Formula  Symmetry  Case  Theory  Remark  Result
monoclinic CaZrGe2O7  C2  p-type transport  HSE06+SOC  -  Seebeck coefficient at 900 K and a carrier concentration of 1e+18 cm⁻³ 820 uV/K; Seebeck coefficient at 900 K and a carrier concentration of 1e+19 cm⁻³ 622 uV/K; Seebeck coefficient at 900 K and a carrier concentration of 1e+20 cm⁻³ 424 uV/K; Seebeck coefficient at 900 K and a carrier concentration of 1e+21 cm⁻³ 228 uV/K
monoclinic Zn4MnTe5  Cm  -  r2SCAN+rVV10 and PBEsol+U  -  stiffness coefficient c46 5.8 GPa
orthorhombic Sb6O7(SO4)2  Ccc2  -  r²SCAN  -  highest longitudinal-optic (LO) polar mode frequency 1209 cm^-1
monoclinic Fe2MoO4  C2/m  at 300 K  r2SCAN+U  -  κL 19 W/(m K); isotope-pure lattice thermal conductivity (LTC) 19 W/(m K); κL at 100 nm grain size 9.5 W/(m K); lattice contribution to the thermal diffusivity 6.5 mm²/s; ρc_v 2.83 MJ/(m³ K); heat-capacity-weighted anharmonic linewidth (% of frequency) 1.2
ScAl(BO3)2  R-3  electrons  r2SCAN+SOC  -  maximum S²σ/τ at 300 K 20 ×10¹⁰ W/(m K² s); maximum S²σ/τ at 600 K 27 ×10¹⁰ W/(m K² s); maximum S²σ/τ at 900 K 26 ×10¹⁰ W/(m K² s)
Y4OsBr4  C2/c  -  r2SCAN+rVV10  -  atomic volume 28.3 A^3/atom
hexagonal GdCuO2  P63/mmc  -  r²SCAN  -  rms thermal displacement of Gd atoms parallel to c at 298 K 0.119 Å; rms displacement of Gd perpendicular to c at 298 K 0.069 Å; rms thermal displacement of Cu atoms parallel to c at 298 K 0.079 Å; rms displacement of Cu perpendicular to c at 298 K 0.129 Å; rms thermal displacement of O atoms parallel to c at 298 K 0.083 Å; rms displacement of O perpendicular to c at 298 K 0.094 Å
rhombohedral Ba2ZrTiS6  R-3m  p-type transport  r2SCAN+SOC  The undoped crystal's own electrons and holes change the coefficient by 10 μV/K or more up to 10¹⁸ per cm³ at 300 K, up to 10¹⁹ at 600 K and up to 10²⁰ at 900 K, and the second set's often at heavier doping and lower temperature too. Those values, of which some even have their sign reversed, hang on the gap, and on giving electrons and holes the same relaxation time. r2SCAN usually makes a gap too narrow. HSE06 gives these bands a gap of 0.64 eV  maximum S²σ/τ at 300 K 13 ×10¹⁰ W/(m K² s); maximum S²σ/τ at 600 K 30 ×10¹⁰ W/(m K² s); maximum S²σ/τ at 900 K 44 ×10¹⁰ W/(m K² s)
orthorhombic BaGd2Te4  Pnma  -  r2SCAN+rVV10  without LO-TO splitting  highest-frequency Γ mode without LO–TO splitting 163 cm^-1
trigonal MgPdF6  P-31c  -  HSE  -  high-frequency dielectric constant ε∞ 2.64; index of refraction 1.63; refractive index anisotropy (Δn) 0.002; below-bandgap Fresnel reflectance 0.057; αel 7.94 Å³ per formula unit
C3H11NO7P2Zn  P-1  -  HSE  -  high-frequency dielectric constant ε∞ 2.50; index of refraction 1.58; refractive index anisotropy (Δn) 0.049; below-bandgap Fresnel reflectance 0.051; αel 17.7 Å³ per formula unit
orthorhombic LiNdP4N8  Pnma  -  r²SCAN  -  cv at 298 K 0.512 J g⁻¹ K⁻¹